## In1 O4 Sc1 Zn1 (R3m), +1.6% biaxial strain in the (11-20) plane, other dimensions held
DFT (PBE) results
electron effective mass m*: 0.26 m0

## Ba1 Cu4 O4 Sr1 (I-4m2)
DFT (PBEsol) results
formation energy per atom: -1.39 eV per atom

## As1 Be1 Li1 (P4/nmm), +0.75% biaxial strain in the (110) plane
SevenNet-0 (machine-learned potential) results
remark: without LO-TO splitting
highest-frequency Γ mode without LO–TO splitting: 473 1/cm

## orthorhombic NiGe (Pnma), +1.5% biaxial strain in the (001) plane
DFT (PBE) results
near-Fermi-level density of states (DOS, window half-width ≈ 0.2 eV): 0.311 states/eV per atom
strain energy: 3.945 meV per atom
average in-plane stress (tensile positive): 3.013 GPa